Computed values

When BaPd2Au [R-3m] is calculated with PBEsol (remark: without LO-TO splitting), the highest Γ-point phonon frequency is 179 cm⁻¹.
When ordered Mg0.25Hg0.5Zn0.25O [Cm] is calculated with PBEsol, the average volume per atom is 14 Å³/atom.
We ran PBEsol on Sc5Rh [C2/m] and found that its calculated band gap is 0.0 eV.
We ran MACE-MPA-0 (machine-learned potential) on Ir2ZnGa [P4/mmm] and found that its formation energy is -0.3 eV/atom.